Computed values

Q: What does r2SCAN give for Ti6CuGa5 in Cmmm?
A: The magnetic polarization J is 0.083 T and the spin polarisation at the Fermi level is 0.0 %.

Task: estimate the r2SCAN+rVV10 result for Y6PtTe3Se2 in C2/m.
Answer: magnetic polarization J 0.016 T and spin polarisation at the Fermi level -7 %

Q: What does r2SCAN give for CrMn2Co in P4/mmm, No. 123?
A: The magnetic polarization J is 1.16 T and the spin polarisation at the Fermi level is 87 %.

Task: estimate the r2SCAN result for Cs3SrAs2O6 in P-3m1, No. 164.
Answer: magnetic polarization J 0.043 T and spin polarisation at the Fermi level -100 %